low-density a-InGaZnO4 model with ρ = 5.53 g·cm⁻³, O atom (bonded to 2 In and 2 Zn; 2.70 Å from the defect) at an O vacancy holding one H (charge -1; as H on metal; the missing O was bonded to 2 In, 1 Ga and 1 Zn; nearest metals Zn at 1.9 Å, Ga at 2.0 Å, In at 2.6 Å, In at 2.8 Å and Ga at 3.2 Å) | r2SCAN (remark: not checked against measurements; a learned potential made the glass; metals trap two of the electrons, and in HSE06 such forms are almost never as stable as charge +1; without the cell's charged background, about 0.2 eV higher per unit of positive charge; with the core hole its sign may differ) | initial-state O 1s binding-energy shift (relative to its element's mean in the defect-free film) 0.49 eV | initial-state O 1s binding-energy shift (relative to the same atom without the defect) 0.48 eV